{"compound": "Co5Fe11", "space_group": "P4/mmm, No. 123", "method": "DFT (r2SCAN)", "remark": "metallic, and in good metals electrons carry most of the heat", "Pugh's ductility index (B/G)": 1.80, "v_l [km s⁻¹]": 6.46, "S-wave velocity V_S [km s⁻¹]": 3.65, "mean sound velocity v_m [km s⁻¹]": 4.06, "Debye temperature [K]": 536, "κ_L,min [W/m-K]": 1.5}
{"compound": "Cs2LiCrI6", "space_group": "P-3m1", "method": "r2SCAN+U+rVV10", "electron band mass [m0]": 2.40}
{"compound": "Mo2Pd3Pt", "space_group": "Pmm2", "method": "DFT (r2SCAN)", "electron occupation of the 4d subshell per molybdenum atom": 5.1, "mean energy of the filled molybdenum 4d states measured from the Fermi level [eV]": -2.84, "electron occupation of the 4d subshell per palladium atom": 9.2, "mean energy of the filled palladium 4d states measured from the Fermi level [eV]": -3.63, "electron occupation of the 5d subshell per platinum atom": 8.8, "mean energy of the filled platinum 5d states measured from the Fermi level [eV]": -4.08}
{"compound": "Mg2Ru5GaP2", "space_group": "P4/mbm", "method": "DFT (r2SCAN)", "unscreened Drude ħω_p [eV]": 3.88, "lowest principal unscreened plasma frequency [eV]": 3.15, "lowest-energy plasmon [eV]": 21.08, "solar absorptance at zero transmittance [%]": 49, "luminous transmittance of a 10 nm thick film [%]": 30, "spectral extent of optical hyperbolicity [eV]": 0.00}
{"compound": "Ag2HgSiTe3Se", "space_group": "Cm", "method": "r2SCAN+rVV10 shifted to the HSE06 gap", "principal refractive index at 589 nm (60° from a)": 3.35, "index of refraction at 589 nm for light polarized 24° from the c-axis": 3.44, "refractive index n along [010] at λ = 589 nm": 3.52}
{"compound": "In2IrMgBa", "space_group": "P4/mmm, No. 123", "method": "DFT (r2SCAN)", "Ba atomic magnetic moment μ(Ba) [Bohr magnetons]": 0.12, "Ir atomic magnetic moment μ(Ir) [Bohr magnetons]": 0.16}
{"compound": "Na2SnB2O6", "space_group": "R-3, No. 148", "method": "DFT (r2SCAN)", "distance to the convex hull [meV atom⁻¹]": 0.0, "atomisation energy per atom [eV/atom]": 5.47, "crystal density [g/cm3]": 3.96, "formation energy E_f calculated with spin–orbit coupling (SOC) [eV/atom]": -2.298}
{"compound": "RuCoBiO6", "space_group": "P312, No. 149", "system": "99Ru Mössbauer resonance", "method": "DFT (r2SCAN)", "ruthenium isomer shift referenced to metallic ruthenium [mm/s]": 0.12, "eQV_zz(Ru) [mm/s]": 0.23, "principal component of the electric field gradient at the ruthenium site [×10²¹ V/m²]": 2.92, "EFG asymmetry parameter η at the Ru site": 0.00}